{"compound": "S-for-N substitution at an N dangling-bond site back-bonded to two Si, near the Si2N2O/Si(001) interface", "system": "3.2 Å into the amorphous Si2N2O from interface 2", "method": "r2SCAN", "remark": "one site in one model; not checked against measurements", "passivation reaction energy (negative if exothermic) exchanging atoms with orthorhombic S8 and N2 molecules (Fermi level at mid-gap of Si) [eV]": -0.77}